Computed values

When orthorhombic KNbO<sub>3</sub> (+4.5% shear strain between [001] and [100]) is calculated with HSE06 hybrid DFT (remark: doubtful: the cells may differ in a second way, such as a distortion that only some of them made, so their differences needn't come from the stated change), the effective mass of electrons is 0.58 m_0.
We ran DFT (PBEsol) on monoclinic UCu<sub>2</sub>P<sub>2</sub>O<sub>10</sub> (No. 12) (remark: doubtful) and found that its effective mass of electrons is 2.22 m_0.
We ran DFT (PBEsol) on tetragonal Mg<sub>2</sub>CuAlS<sub>4</sub> (No. 121) (on the lattice of Mg2CuAlSe4) and found that its effective mass of electrons is 0.20 m_0.
We ran r2SCAN+D3(BJ) on HSbSe2 (C2/m) and found that its effective mass of electrons is 0.35 m_0.
When rock-salt NaF (+1.6% biaxial strain in the (001) plane) is calculated with PBEsol+D3(BJ), the effective mass of electrons is 0.56 m_0.
We ran HSE06+D3(BJ) on triclinic C<sub>12</sub>H<sub>12</sub>N<sub>2</sub>Te<sub>2</sub> (No. 2) (+1.2% uniaxial strain along [001]) and found that its effective mass of electrons is 1.13 m_0.
We ran SCAN on rhombohedral InAl<sub>4</sub>As<sub>4</sub>Sb (No. 160) (+1% biaxial strain in the (0001) plane) and found that its effective mass of electrons is 0.09 m_0.
When orthorhombic C<sub>5</sub>H<sub>5</sub>BrClN (No. 29) (at 2 GPa) is calculated with DFT-LDA, the effective mass of electrons is 2.58 m_0.
When ZrSnS2Se2 (P3m1) is calculated with GLLB-SC, the effective mass of electrons is 0.46 m_0.
When monoclinic Na<sub>5</sub>InF<sub>8</sub> (No. 12) is calculated with DFT (PBEsol) (remark: doubtful: it relaxed to a cell whose proportions differ from the given one's by over 8%), the effective mass of electrons is 0.64 m_0.
We ran SG4 on monoclinic C<sub>4</sub>Br<sub>2</sub>F<sub>6</sub>Te (No. 15) (remark: doubtful) and found that its effective mass of electrons is 3.74 m_0.
We ran r2SCAN meta-GGA on orthorhombic GaAl<sub>4</sub>AsSb<sub>4</sub> (No. 44) and found that its effective mass of electrons is 0.12 m_0.